* tetragonal Zr3Pd4Bi4 in I-42m: hybrid DFT (HSE06) harmonic average of the effective mass of holes over crystal directions 0.525 m0
* orthorhombic HfSn2SiO8 in Cmm2: DFT-LDA harmonic average of the effective mass of holes over crystal directions 1.681 m0
* rhombohedral CaBa2Br6 in R-3m: r2SCAN+rVV10 (remark: doubtful) harmonic average of the effective mass of holes over crystal directions 2.308 m0
* tetragonal Na2Mg2PBi in P4mm: r2SCAN+D4 (remark: doubtful) harmonic average of the effective mass of holes over crystal directions 0.421 m0
* orthorhombic InScAl3Sb5 in Imm2: DFT (r2SCAN) harmonic average of the effective mass of holes over crystal directions 0.419 m0
* triclinic Cs4TlI3Cl2 in P1: r2SCAN+SOC (remark: doubtful) harmonic average of the effective mass of holes over crystal directions 2.766 m0
* cubic NaLiTe in F-43m: AM05 harmonic average of the effective mass of holes over crystal directions 0.592 m0, isotropic shear modulus μ (Hill approximation) 11.63 GPa, polycrystalline Young's modulus (Hill) 29.84 GPa, elastic constant C11 39.80 GPa, elastic constant C12 14.50 GPa
* tetragonal RaAuSeF in P4/nmm: mBJ harmonic average of the effective mass of holes over crystal directions 0.801 m0
* trigonal K2ThBr6 in P-31m: rVV10 (remark: doubtful) harmonic average of the effective mass of holes over crystal directions 1.229 m0
* tetragonal ScCuSe2 in P-42_1m: DFT (PBEsol) harmonic average of the effective mass of holes over crystal directions 0.328 m0, isotropic shear modulus μ (Hill approximation) 37.26 GPa, polycrystalline Young's modulus (Hill) 95.44 GPa, elastic constant C11 113.3 GPa, elastic constant C12 49.96 GPa
* tetragonal Na6S2Se in I4/mmm: DFT-LDA (remark: doubtful) harmonic average of the effective mass of holes over crystal directions 1.676 m0
* cubic LiNbPtZn in F-43m: DFT-LDA harmonic average of the effective mass of holes over crystal directions 0.210 m0
* monoclinic Ba2Ag5SbSe5S in Cm: DFT (PBEsol) harmonic average of the effective mass of holes over crystal directions 0.785 m0
* trigonal SrGaPO in P3m1: PBEsol+D3(BJ) harmonic average of the effective mass of holes over crystal directions 0.259 m0
* Cs2Be2Br5Cl in Cm: optPBE-vdW harmonic average of the effective mass of holes over crystal directions 3.642 m0, energy of mixing ΔE_mix (reference states: CsBeCl3 and CsBeBr3, both in space group C2/m) -0.362 meV per atom
* Mg2SeTe in R-3m: MGGAC harmonic average of the effective mass of holes over crystal directions 0.407 m0
* cubic LiTiPtTl in F-43m: MS-B86bl harmonic average of the effective mass of holes over crystal directions 0.859 m0
* monoclinic Pb7Se2Te5 in C2/m: DFT (PBEsol) (remark: doubtful) harmonic average of the effective mass of holes over crystal directions 0.114 m0
* Li2CdSnS4 in I-42m: PBEsol+D3(BJ) harmonic average of the effective mass of holes over crystal directions 0.533 m0
* orthorhombic Na3Sr2CaAsSb2 in Amm2: DFT (r2SCAN) harmonic average of the effective mass of holes over crystal directions 0.306 m0, max. Γ phonon freq. (computed cell) 212.5 1/cm, energy of mixing ΔE_mix (reference states: Na3Sr3AsSb2 and Na3Ca3AsSb2, both in space group P-62m) 1.661 meV per atom
* CdZn4S3Te2 in R3m: DFT (r2SCAN) harmonic average of the effective mass of holes over crystal directions 0.303 m0
* Sr2AlVO6 in Fm-3m: hybrid DFT (HSE06) (remark: doubtful) harmonic average of the effective mass of holes over crystal directions 1.054 m0
* cubic CaZrCl6 in Fm-3m: DFT (r2SCAN) (remark: doubtful) harmonic average of the effective mass of holes over crystal directions 1.940 m0
* trigonal Mg3Zn5S5Se3 in P3m1: DFT (r2SCAN) harmonic average of the effective mass of holes over crystal directions 0.458 m0